Simulation summary

AgRbS [P6₃/mmc] by vdW-DF3-opt2 (remark: without LO-TO splitting) => highest Γ-point phonon frequency 199 cm^-1
niobium gallium carbide MAX phase [P6₃/mmc], -1.5% biaxial strain in the (0001) plane by r2SCAN (remark: without LO-TO splitting) => highest Γ-point phonon frequency 647 cm^-1